Calculated properties

Within PBEsol, PtAg3HgCu3 [Pmmm] is found to have an electronic DOS in a window of about ±0.4 eV centered on the Fermi energy of 0.271 states/eV per atom, a modulus of rigidity (Hill average) of 44.84 GPa, an isotropic Young's modulus in the Voigt–Reuss–Hill (VRH) scheme of 121.9 GPa, a maximum phonon frequency at Γ (simulation cell) of 197.4 cm^-1, a ν_VRH of 0.359 and a longitudinal wave velocity of the polycrystalline aggregate of 4.017 km/s.
The (112̄0) face of In4 N1 P3 [P3m1] (8.0 Å thick film) was studied in r²SCAN, where its conduction band minimum below the vacuum level equals 4.31 eV.
Within AM05, the (112̄0) face of Nb2 Ru3 Ti1 [P3̄m1] (8.8 Å thick film) (remark: doubtful: it includes the strain energy of another functional's geometry) is found to have a γ_surf of 2.37 J m⁻².
Within HSE06, the (001) face of Cu6 Ge1 Zn5 [P2/m] (12.7 Å thick film) (remark: doubtful: it includes the strain energy of another functional's geometry) is found to have a γ_surf of 1.00 J m⁻².
The (100) face of Al1 Hf2 [I4/mcm] (16.9 Å thick film) was studied in PBEsol, where its electronic DOS in a window of about ±0.2 eV centered on the Fermi energy equals 0.975 states/eV per atom.
Within r2SCAN+D3(BJ), S2 Se6 Sn1 Ti1 Zr2 [P1] is found to have an electronic DOS in a window of about ±0.4 eV centered on the Fermi energy of 0.175 states/eV per atom.
W3Mo2Ni [Amm2] was studied in PET-OMat-S (machine-learned potential), where its volume equals 15.2 Å³ per atom.
Within mBEEF, a (101̄0) thin film of In3 Ir2 Sc3 (around 13 Å in thickness, indices relative to the ordered structure's axes) is found to have an electronic DOS in a window of about ±0.2 eV centered on the Fermi energy of 0.635 states/eV per atom.
Au4 K4 S1 Se7 [Imm2] was studied in HSE06, where its calculated density equals 5.609 g cm⁻³, its nearest-neighbor distance averaged over all atoms equals 2.705 Å, its lattice parameter along the a axis equals 7.333 Å, its lattice parameter b equals 11.09 Å, its length of lattice vector c equals 11.13 Å and its mean interatomic distance between selenium and its 2 nearest neighbouring atoms equals 2.477 Å.
The (001) face of orthorhombic LuAlO₃ (7.6 Å thick film) was studied in r²SCAN, where its nearest-neighbor distance averaged over all atoms equals 1.933 Å, its slab thickness between the outermost nuclei equals 6.869 Å and its minimum nearest-neighbour distance equals 1.828 Å.
Within r²SCAN, a neutral sulfur-site vacancy (site 3 of 3) in Be1 Cr1 S7 Y3 [P6₃] (calculated in a cell of 24 atoms) (remark: not the ground state) is found to have a maximum displacement of a host atom from its unrelaxed position of 0.576 Å.
Within r²SCAN, a neutral iridium interstitial in Ir2 Ru1 Y4 [R3̄m] (calculated in a cell of 28 atoms) is found to have an electronic DOS in a window of about ±0.4 eV centered on the Fermi energy of 0.451 states/eV per atom.